Sn<sub>2</sub>InCu<sub>4</sub>Sb [Pmm2] by PET-OMat-S (machine-learned potential) -> V/N 18.7 Å³/atom
Ga<sub>2</sub>K<sub>2</sub>IBr<sub>5</sub> [P1] by r2SCAN meta-GGA -> heat of formation -1.31 eV/atom
PdNiGe [P4/nmm] by SevenNet-l3i5 (machine-learned potential) -> heat of formation -0.47 eV/atom
Ti<sub>4</sub>ZrSe<sub>10</sub> [P-3m1], at 2 GPa by rVV10 -> electronic density of states near the Fermi level (within about 0.4 eV) 0.391 states/eV per atom
Al<sub>5</sub>LiIr<sub>6</sub> [Cmmm] by r2SCAN meta-GGA -> electronic density of states near the Fermi level (within about 0.4 eV) 0.184 states/eV per atom
FeW<sub>3</sub>S<sub>4</sub> [P-1] by r2SCAN+rVV10 (remark: doubtful: the gap is so narrow that the bands may be crossed or inverted) -> calculated band-gap energy 0.08 eV
WSnO<sub>5</sub> [C2], +1% uniaxial strain along [010] by HSE06 hybrid DFT -> calculated E<sub>g</sub> (direct) 3.965 eV
Sn<sub>3</sub>SeS<sub>3</sub>Te<sub>2</sub> [P3m1] by HSEsol -> calculated band-gap energy 0.00 eV